DFT results

As incorporated in place of trivalent C (bonded to three Si) near the interface between SiO₂ and basal-plane 4H-SiC, at a depth of 1.0 Å in 4H-SiC, measured from interface 2 between its C face (000-1) and SiO₂ by HSE06 (remark: one site in one model; this method missed its lab check) → isotropic As-75 hyperfine coupling constant of the atom with the largest spin density, charge state +1 -16.5 MHz